First-principles data

Within r²SCAN+U, CoKO<sub>2</sub> in P4/nmm (calculated at 600 K) is found to have a lattice thermal conductivity of 4.1 W/(m K), an isotopically pure lattice thermal conductivity of 4.1 W/(m K), a lattice thermal conductivity in 100 nm grains of 3.4 W/(m K), a lattice thermal diffusivity of 1.5 mm²/s, an isochoric heat capacity of 2.75 MJ/(m³ K) and a heat capacity weighted anharmonic linewidth percent of frequency of 4.7.
Within r²SCAN, Ge<sub>3</sub>Nb<sub>5</sub> in I4/mcm is found to have a phonon-limited resistivity at 300 K of 34 μΩ cm. When it is measured, the resistivity is 118.2 μΩ cm (α, 298 K).
Within r²SCAN, Cu2C3S3 in P-1 is found to have a rms displacement along one axis at 0 K (Cu) of 0.055 Å, a rms displacement along one axis at 0 K (C) of 0.054 Å and a rms displacement along one axis at 0 K (S) of 0.052 Å.
BaY2F8 in C2/m was studied in r²SCAN, where its nearest neighbours (Y–F) equals 2.24 Å and its nearest neighbours (Ba–F) equals 2.72 Å.
CB electrons in H<sub>6</sub>Mg<sub>2</sub>Os in Fm-3m was studied in r²SCAN with spin–orbit coupling, where its Seebeck coefficient at 900 K (doping 1e+18 per cm³) equals -734 μV/K, its Seebeck coefficient at 900 K (doping 1e+19 per cm³) equals -535 μV/K, its Seebeck coefficient at 900 K (doping 1e+20 per cm³) equals -338 μV/K and its Seebeck coefficient at 900 K (doping 1e+21 per cm³) equals -151 μV/K.
CuBeGaSe3 in Cm (at 600 K) was studied in r²SCAN, where its lattice thermal conductivity within one 100 nm grain (a) equals 2.3 W/(m K), its lattice thermal conductivity within one 100 nm grain (b) equals 3.3 W/(m K) and its lattice thermal conductivity within one 100 nm grain (c) equals 2.1 W/(m K).
CoInF5 in C2/c was studied in r²SCAN+U, where its isochoric specific heat at 298 K equals 0.555 J/(g K).
Within PBEsol with spin–orbit coupling, PTh in Fm-3m is found to have a superconducting temperature at other mu star (0.10) of 0.13 K and a superconducting temperature at other mu star (0.16) of 0.00 K.
CB electrons in Cu<sub>2</sub>HgS<sub>3</sub>SeSi in Cm was studied in HSE06 with spin–orbit coupling, where its highest power factor over relaxation time (with a coefficient of at least 100 microvolt per K, 300 K) equals 1.8 ×10¹⁰ W/(m K² s), its highest power factor over relaxation time (with a coefficient of at least 100 microvolt per K, 600 K) equals 5.3 ×10¹⁰ W/(m K² s) and its highest power factor over relaxation time (with a coefficient of at least 100 microvolt per K, 900 K) equals 27 ×10¹⁰ W/(m K² s).
O<sub>6</sub>RhRuSr in P312 (calculated at 600 K) was studied in r²SCAN, where its frequency below which heat is carried (50%) equals 68 cm-1 and its frequency below which heat is carried (90%) equals 266 cm-1.
Within r²SCAN, BaHfO<sub>9</sub>Si<sub>3</sub> in P-6c2 is found to have an elastic constant (C11) of 177 GPa, an elastic constant (C12) of 69.1 GPa, an elastic constant (C13) of 81.5 GPa, an elastic constant (C33) of 196 GPa and an elastic constant (C44) of 54.6 GPa.
Aurivillius-phase SrBi2Ta2O9 in Cmc21 was studied in r²SCAN, where its highest phonon frequency equals 922 cm-1, its mean phonon frequency equals 312 cm-1, its Debye temperature of the mean phonon frequency equals 599 K, its widest phonon gap equals 0 cm-1, its zero point energy equals 58.1 meV/atom and its isochoric specific heat at 298 K equals 0.278 J/(g K).